{"formula": "(HF)₂(HCl)₂(H₂S) model", "xc": "counterpoise-corrected MP2/CBS with CCSD(T) correction for pairs and strains", "binding per molecule [kJ/mol]": 17.7}
{"formula": "(HF)(H₂O)(C₂H₅OH) model", "xc": "counterpoise-corrected MP2/CBS with CCSD(T) correction for pairs and strains", "binding per molecule [kJ/mol]": 26.0}
{"formula": "(HF)(H₂O)(CH₃OH) model", "xc": "PySCF (PBE-D3)", "binding per molecule [kJ/mol]": 30.9, "share of the interaction beyond pairs [%]": 18.1, "hold on the loosest molecule [kJ/mol]": 54.2}